Computed values

We ran scalar-relativistic r2SCAN on the isolated neutral Na–Rb diatomic system (lowest-energy electronic solution found, vs. two non-interacting atoms) (remark: not checked against measurements) and found that its two-body interaction energy at 0.5 Å separation is 858.7 eV, its two-body interaction energy at 0.6 Å separation is 502.5 eV, its two-body interaction energy at 0.7 Å separation is 296.4 eV, its two-body interaction energy at 0.8 Å separation is 182.3 eV, its two-body interaction energy at 0.9 Å separation is 118.2 eV and its two-body interaction energy at 1 Å separation is 80.58 eV.
We ran scalar-relativistic r2SCAN on the isolated neutral Ga–Os diatomic system (lowest-energy electronic solution found, vs. two non-interacting atoms) (remark: not checked against measurements; lacks spin-orbit coupling, which matters here) and found that its two-body interaction energy at 1 Å separation is 172.3 eV, its two-body interaction energy at 1.1 Å separation is 107.6 eV, its two-body interaction energy at 1.2 Å separation is 67.83 eV, its two-body interaction energy at 1.3 Å separation is 43.03 eV, its two-body interaction energy at 1.4 Å separation is 26.99 eV and its two-body interaction energy at 1.5 Å separation is 16.14 eV.
When an isolated pair of neutral S and Br atoms (lowest electronic state found, relative to the separate atoms) is calculated with scalar-relativistic PBE0 (remark: not checked against measurements), the two-body interaction energy at 1.1 Å separation is 68.83 eV, the two-body interaction energy at 1.2 Å separation is 43.61 eV, the two-body interaction energy at 1.3 Å separation is 26.64 eV, the two-body interaction energy at 1.4 Å separation is 15.45 eV, the two-body interaction energy at 1.5 Å separation is 8.180 eV and the two-body interaction energy at 1.6 Å separation is 3.541 eV.
We ran scalar-relativistic ωB97M-V on the isolated neutral He–Ca diatomic system (lowest-energy electronic solution found, vs. two non-interacting atoms) (remark: not checked against measurements) and found that its two-body interaction energy at 0.25 Å separation is 681.7 eV, its two-body interaction energy at 0.3 Å separation is 472.8 eV, its two-body interaction energy at 0.35 Å separation is 335.2 eV, its two-body interaction energy at 0.4 Å separation is 242.3 eV, its two-body interaction energy at 0.45 Å separation is 178.8 eV and its two-body interaction energy at 0.5 Å separation is 134.7 eV.
When the isolated neutral He–Sc diatomic system (lowest-energy electronic solution found, vs. two non-interacting atoms) is calculated with scalar-relativistic ωB97M-V (remark: not checked against measurements), the two-body interaction energy at 0.25 Å separation is 700.4 eV, the two-body interaction energy at 0.3 Å separation is 479.8 eV, the two-body interaction energy at 0.35 Å separation is 336.2 eV, the two-body interaction energy at 0.4 Å separation is 240.7 eV, the two-body interaction energy at 0.45 Å separation is 176.1 eV and the two-body interaction energy at 0.5 Å separation is 131.9 eV.
When the isolated neutral Cr–Se diatomic system (lowest-energy electronic solution found, vs. two non-interacting atoms) is calculated with scalar-relativistic PBE0 (remark: not checked against measurements), the two-body interaction energy at 2 Å separation is -2.106 eV.
We ran scalar-relativistic ωB97M-V on the isolated neutral Ge–Tl diatomic system (lowest-energy electronic solution found, vs. two non-interacting atoms) (remark: not checked against measurements) and found that its two-body interaction energy at 0.35 Å separation is 8949.0 eV, its two-body interaction energy at 0.4 Å separation is 6165.2 eV, its two-body interaction energy at 0.45 Å separation is 4361.2 eV, its two-body interaction energy at 0.5 Å separation is 3116.0 eV, its two-body interaction energy at 0.6 Å separation is 1645.0 eV and its two-body interaction energy at 0.7 Å separation is 935.5 eV.
When the isolated neutral Y–Cs diatomic system (lowest-energy electronic solution found, vs. two non-interacting atoms) is calculated with scalar-relativistic r2SCAN (remark: not checked against measurements), the two-body interaction energy at 0.35 Å separation is 8307.4 eV, the two-body interaction energy at 0.4 Å separation is 5694.6 eV, the two-body interaction energy at 0.45 Å separation is 4081.2 eV, the two-body interaction energy at 0.5 Å separation is 3035.5 eV, the two-body interaction energy at 0.6 Å separation is 1760.8 eV and the two-body interaction energy at 0.7 Å separation is 1037.0 eV.
We ran scalar-relativistic MP2 on the isolated neutral Ca–W diatomic system (lowest-energy electronic solution found, vs. two non-interacting atoms) (remark: not checked against measurements; lacks spin-orbit coupling, which matters here; less sure, as one determinant describes the pair poorly) and found that its two-body interaction energy at 2 Å separation is 2.116 eV.
When the isolated neutral Ca–Nb diatomic system (lowest-energy electronic solution found, vs. two non-interacting atoms) is calculated with scalar-relativistic ωB97M-V (remark: not checked against measurements), the two-body interaction energy at 2 Å separation is 1.754 eV, the two-body interaction energy at 2.2 Å separation is 0.486 eV and the two-body interaction energy at 2.4 Å separation is -0.172 eV.
We ran scalar-relativistic LDA on the isolated neutral F–Sn diatomic system (lowest-energy electronic solution found, vs. two non-interacting atoms) (remark: not checked against measurements) and found that its two-body interaction energy at 1.1 Å separation is 40.75 eV, its two-body interaction energy at 1.2 Å separation is 21.78 eV, its two-body interaction energy at 1.3 Å separation is 10.00 eV, its two-body interaction energy at 1.4 Å separation is 2.844 eV, its two-body interaction energy at 1.5 Å separation is -1.418 eV and its two-body interaction energy at 1.6 Å separation is -3.876 eV.
When an isolated pair of neutral N and Sn atoms (lowest electronic state found, relative to the separate atoms) is calculated with scalar-relativistic Hartree-Fock (remark: not checked against measurements), the two-body interaction energy at 1.6 Å separation is 2.562 eV and the two-body interaction energy at 1.8 Å separation is 0.542 eV.